DFT results

Q: What does RPBE give for Zn3CdTe4 (Cm, monoclinic) (-0.75% biaxial strain in the (001) plane)?
A: The hole eff. mass (directional harmonic avg.) is 0.184 m0, the strain energy is 0.787 meV atom⁻¹ and the half-trace of the in-plane stress tensor (compression negative) is -0.474 GPa.

Q: What does DFT (PBEsol) give for AcCl3 (P6_3/m, hexagonal) (on the lattice of AcBr3)?
A: The hole eff. mass (directional harmonic avg.) is 1.710 m0.

Q: What does rev-vdW-DF2 give for GeSe (Cmcm, orthorhombic)?
A: The hole eff. mass (directional harmonic avg.) is 0.112 m0.

Task: estimate the DFT (PBEsol) result for Nb2TaAsO10 (Pm, monoclinic) (-3% uniaxial strain along [010]) (remark: doubtful: the gap is so narrow that the bands may be inverted).
Answer: hole eff. mass (directional harmonic avg.) 1.896 m0

Task: estimate the PBE+D3 result for AlGa3O6 (R3) (+2% biaxial strain in the (0001) plane, other dimensions held).
Answer: hole eff. mass (directional harmonic avg.) 1.694 m0, strain energy 12.58 meV atom⁻¹ and half-trace of the in-plane stress tensor (compression negative) 9.963 GPa

Q: What does LDA (VWN)+U give for CdCl2-type NiCl2 (R-3m) (-3% biaxial strain in the (0001) plane)?
A: The hole eff. mass (directional harmonic avg.) is 1.079 m0 and the largest single-site spin moment (m_max) is 1.666 Bohr magnetons.
When unstrained NiCl2 (CdCl2 type, R-3m) is measured, the ordered moment is 2.11 μB (for Ni).

Q: What does DFT (PBEsol) give for ZrPb2GeN4 (Cm, monoclinic) (at 20 GPa)?
A: The hole eff. mass (directional harmonic avg.) is 0.593 m0.

Q: What does DFT (r2SCAN) give for Sn3SrBa2O9 (P4/mmm, tetragonal) (remark: doubtful)?
A: The hole eff. mass (directional harmonic avg.) is 1.312 m0.

Q: What does DFT (PBE) give for ZrHf3O8 (P-4m2, tetragonal) (-1% biaxial strain in the (100) plane) (remark: doubtful)?
A: The hole eff. mass (directional harmonic avg.) is 1.223 m0.

Task: estimate the revTPSS result for NaBiZr2O6 (P4mm) (remark: doubtful).
Answer: hole eff. mass (directional harmonic avg.) 1.855 m0

Q: What does DFT-LDA give for β-quartz SiO2 (+2.4% biaxial strain in the (0001) plane, other dimensions held) (remark: doubtful)?
A: The hole eff. mass (directional harmonic avg.) is 2.872 m0.

Q: What does DFT (r2SCAN) give for NaCsTe (P4/nmm) (remark: doubtful)?
A: The hole eff. mass (directional harmonic avg.) is 1.196 m0.

Q: What does vdW-DF-cx give for NbPb3PO8 (R3m, rhombohedral) (remark: doubtful)?
A: The hole eff. mass (directional harmonic avg.) is 2.870 m0.

Task: estimate the DFT-LDA result for Pt3Cs2S2Se2 (Fmm2, orthorhombic) (+3% uniaxial strain along [100], other dimensions held).
Answer: hole eff. mass (directional harmonic avg.) 1.122 m0

Task: estimate the DFT (r2SCAN) result for PbCu2O2 (C2/c, monoclinic) (-2.25% biaxial strain in the (010) plane) (remark: doubtful).
Answer: hole eff. mass (directional harmonic avg.) 1.267 m0

Task: estimate the DFT (PBEsol) result for Al3GaSc2N6 (Cm, monoclinic).
Answer: hole eff. mass (directional harmonic avg.) 0.545 m0

Task: estimate the DFT (PBEsol) result for Ge2Bi2Te5 (Cm, monoclinic) (+2% biaxial strain in the (010) plane).
Answer: hole eff. mass (directional harmonic avg.) 0.308 m0, strain energy 5.346 meV atom⁻¹ and half-trace of the in-plane stress tensor (compression negative) 1.333 GPa

Task: estimate the DFT (PBE) result for zircon (ZrSiO4) (+1% biaxial strain in the (100) plane).
Answer: hole eff. mass (directional harmonic avg.) 2.279 m0

Task: estimate the DFT-LDA result for CrNaSe2 (R-3m, rhombohedral) (remark: doubtful).
Answer: hole eff. mass (directional harmonic avg.) 2.992 m0

Q: What does DFT (PBE) give for ScPb2TaO6 (Amm2)?
A: The hole eff. mass (directional harmonic avg.) is 0.627 m0.

Task: estimate the PBE+U result for Ti2CaBaO6 (Amm2, orthorhombic) (on the lattice of BaSrTi2O6).
Answer: hole eff. mass (directional harmonic avg.) 1.264 m0

Task: estimate the DFT (PBE) result for SnS2 (Fd-3m) (-1.6% uniaxial strain along [111]).
Answer: hole eff. mass (directional harmonic avg.) 0.768 m0

Q: What does DFT (PBEsol) give for Cd3Mg3S5Se (P3m1, trigonal)?
A: The hole eff. mass (directional harmonic avg.) is 0.434 m0.

Q: What does DFT-LDA give for SnK2Cl6 (Fm-3m, cubic) (+1.2% uniaxial strain along [110]) (remark: doubtful)?
A: The hole eff. mass (directional harmonic avg.) is 1.117 m0.

Q: What does DFT (PBE) give for an isolated sheet of SnGePCl (+1.5% biaxial strain in its plane) (remark: doubtful)?
A: The hole eff. mass (directional harmonic avg.) is 0.330 m0.

Task: estimate the SCAN result for an isolated sheet of SnGeSe4 (+1.2% biaxial strain in its plane).
Answer: hole eff. mass (directional harmonic avg.) 0.375 m0

Task: estimate the revPBE result for Ga3In2P4As (Imm2, orthorhombic) (+0.8% biaxial strain in the (010) plane).
Answer: hole eff. mass (directional harmonic avg.) 0.149 m0

Q: What does DFT (PBEsol) give for Al2GaInN4 (Cm, monoclinic) (+2% biaxial strain in the (001) plane)?
A: The hole eff. mass (directional harmonic avg.) is 0.545 m0, the strain energy is 8.876 meV atom⁻¹ and the half-trace of the in-plane stress tensor (compression negative) is 5.966 GPa.

Task: estimate the DFT (PBEsol) result for Cd4Sn2Se3Te3 (P3m1, trigonal).
Answer: hole eff. mass (directional harmonic avg.) 0.315 m0

Q: What does PBE+D3(BJ) give for Mo2W2Se7Te (P3m1, trigonal) (+2% biaxial strain in the (0001) plane)?
A: The hole eff. mass (directional harmonic avg.) is 1.025 m0, the strain energy is 10.40 meV atom⁻¹ and the half-trace of the in-plane stress tensor (compression negative) is 4.059 GPa.

Task: estimate the DFT (PBEsol) result for TiHfO4 (I4_1md, tetragonal) (+2.25% biaxial strain in the (001) plane).
Answer: hole eff. mass (directional harmonic avg.) 3.487 m0, strain energy 12.34 meV atom⁻¹ and half-trace of the in-plane stress tensor (compression negative) 7.697 GPa

Q: What does DFT (PBEsol) give for HfC (R3m) (remark: doubtful)?
A: The hole eff. mass (directional harmonic avg.) is 0.951 m0.